Simulation summary

* CoPt (space group Pm3̄m): MEAM (force field) energy per atom referenced to the CuPt-type structure 275.2 meV/atom